Within r2SCAN+D3(BJ), a titanium-for-tantalum substitution (6-fold site) in Ta2Zr in P63/mmc (1 in every 24 substituted) is found to have a density of states within about 0.4 eV of the Fermi level of 1.475 states/eV per atom.
A neutral Se-on-Te antisite (site 2 of 2) in Cd5SeTe4 in I-4m2 (30-atom cell, from the pure elements) was studied in HSE06 (remark: doubtful: it includes the strain energy of another functional's geometry), where its defect formation energy equals -0.30 eV.
YPtPdIn in F-43m was studied in r2SCAN+SOC, where its density of states within about 0.2 eV of the Fermi level equals 0.466 states/eV per atom and its mean Fermi velocity equals 7.002 10⁵ m/s.
Within MS-B86bl, a cadmium-for-scandium substitution in AlIn2N4Sc in Amm2 (1 in every 4 substituted) (remark: doubtful: it includes the strain energy of another functional's geometry) is found to have a substitution energy of 5.82 eV.